{"formula": "short-circuited Rh(111)/ZrO2(001)/Rh(111) capacitor with a polar Pca2_1 film", "case": "8 cation planes thick, fcc Rh strained to fit the film, abrupt single-domain model, polarization counted from cubic fluorite", "xc": "TASK on r²SCAN+rVV10 geometries", "remark": "not checked against measurements", "through-thickness electric field in the film (positive along P, negative against it) [MV/cm]": 2.4}